Simulation summary

According to r2SCAN meta-GGA, La2CuPtO6 (space group C2/m) has a magnitude of m<sub>s</sub>(Cu) with SOC of 0.61 Bohr magnetons.

According to r2SCAN meta-GGA, Rh<sub>5</sub>TaSc<sub>2</sub>B<sub>2</sub> (space group P4/mbm) has a Fermi-level DOS including spin-orbit effects of 0.31 per eV per atom and an atomization energy per atom with SOC of 6.27 eV per atom.